DFT results

* Fe2CoPt [R3m]: PET-OMat-S (machine-learned potential) volume per atom 13 Å^3/atom
* ZrTi2PtSi4 [Pm]: rSCAN (remark: doubtful: it includes the strain energy of another functional's geometry) formation enthalpy -0.6 eV atom⁻¹
* cobalt aluminide [P63/mmc], spins antiparallel between neighbouring (0001) planes: PBEsol electronic density of states near the Fermi level (within about 0.4 eV) 0.860 states/eV per atom, largest single-site spin moment (m_max) 0.648 μB, E − E(FM start) -5.72 meV per Co atom
* AlBNSb [P3m1]: LAK formation enthalpy -0.2 eV atom⁻¹
* Si2GeO6 [C222], -2.4% biaxial strain in (001), no Poisson relaxation: PW91 theoretical band-gap energy 4.9 eV
* ScVTe10, nanosheet, biaxial in-plane strain ε = +0.8%: PET-OMat-S (machine-learned potential) strain energy per atom 0.985 meV/atom, average in-plane stress (tensile positive) 0.432 N/m
* TiTa3O8 [P2/m]: PBE magnetic moment 0.1 μB per atom
* TaMg [Pm-3m]: r2SCAN electronic density of states near the Fermi level (within about 0.2 eV) 0.788 states/eV per atom
* Sr2Mn2O5 [P4/mmm], started as P4/mmm: SCAN (remark: not the ground state) magnetic moment 0.8 μB per atom
* Nb3WS4Se4, nanosheet, +2% in-plane uniaxial strain perpendicular to the shortest lattice vector: WC electronic density of states near the Fermi level (within about 0.2 eV) 0.616 states/eV per atom
* LaCrO3 [Pm-3m]: HSE06 (remark: not the ground state) theoretical band-gap energy 3.1 eV [expt.: LaCrO3 (Pnma): band gap = 3.21 eV (powder)]
* CdCoBr4, nanosheet, biaxial in-plane strain ε = +2%: PBE largest single-site spin moment (m_max) 2.494 μB, strain energy per atom 4.521 meV/atom, average in-plane stress (tensile positive) 0.781 N/m